Within PBEsol on r2SCAN+rVV10 geometries, a free-standing (100) slab of nonpolar orthorhombic (Pbcn) HfO2 with 6 cation layers (indexed on a 4.9 × 5.7 × 5.2 Å cell, at -1.5% biaxial strain, bare) (remark: not checked against measurements) is found to have a specific surface energy (mean of both faces, relative to the equally strained crystal) of 2.06 J/m2, an E − E_bulk(monoclinic P21/c, unstrained) of 759.2 meV per cation, an energy of the equally strained parent crystal relative to the unstrained bulk monoclinic (P21/c) phase of 141.8 meV per cation and an absolute electrostatic potential energy difference between the vacuum regions on either side of the slab of 0.00 eV. Within HSE06 on r2SCAN+rVV10 geometries, an unsupported 4-cation-layer Hf0.5Zr0.5O2 (111) slab cleaved from the monoclinic P21/c phase (Hf and Zr in alternate planes, bare) (remark: not checked against measurements) is found to have a specific surface energy (mean of both faces) of 1.30 J/m2, a relative energy ΔE referenced to monoclinic P21/c bulk of 495.3 meV per cation and an absolute electrostatic potential energy difference between the vacuum regions on either side of the slab of 0.02 eV. Within HSE06 on r2SCAN+rVV10 geometries, a free-standing (110) slab of tetragonal (P42/nmc) ZrO2 with 6 cation layers (indexed on a 3.6 × 3.6 × 5.2 Å cell, with 1 × (O replaced by 2 Cl) on each face per 26 Å² cell) (remark: not checked against measurements; it may have no barrier to the lower form; only metastable) is found to have a specific surface energy (mean of both faces, relative to the crystal and free HCl and H2O at 0 K) of 1.03 J/m2, an E − E_ref (ref.: bulk monoclinic P21/c with isolated HCl and H2O at 0 K) of 379.8 meV per cation, an energy of the exchange reaction between the bare film and HCl, evolving H2O, per O replaced by 2 Cl (negative if exothermic) of -1.239 eV, an absolute electrostatic potential energy difference between the vacuum regions on either side of the slab of 0.02 eV and an IE shift vs. bare film (from bulk Ev, avg. of both faces) of 0.91 eV.